First-principles data

[r²SCAN] FePtRhV (Pmmm, orthorhombic) (remark: doubtful): atomic volume = 13.7 Å^3/atom